Simulation summary

formula, symmetry, system, theory, result
ScMoN2, #166, treated as non-magnetic, r2SCAN, density 6.71 g/cm³; cohesive energy 6.10 eV/atom; states at Fermi level 0.353 per eV per atom
Mn3FeTiN4, #35, -, r2SCAN, density 5.17 g/cm³; energy above competing phases 283 meV/atom; cohesive energy 4.79 eV/atom
ScIrS3, #12, -, r2SCAN+rVV10, density 5.79 g/cm³; energy above competing phases 59 meV/atom; cohesive energy 5.51 eV/atom
Ba3SbAs, #62, -, r2SCAN+rVV10, density 4.62 g/cm³; energy above competing phases 31 meV/atom; cohesive energy 3.80 eV/atom
ScMn2GaGe, #107, -, r2SCAN, density 5.84 g/cm³; energy above competing phases 88 meV/atom; cohesive energy 3.86 eV/atom; states at Fermi level 0.55 per eV per atom
ZnGa2SiN4, #31, -, r2SCAN, density 5.55 g/cm³; energy above competing phases 1 meV/atom; cohesive energy 4.68 eV/atom
Cu2NiTeO5, C2/m, -, r2SCAN+U, density 5.69 g/cm³
LiFeSi2O6, #122, -, r2SCAN+U, density 2.83 g/cm³; energy above competing phases 85 meV/atom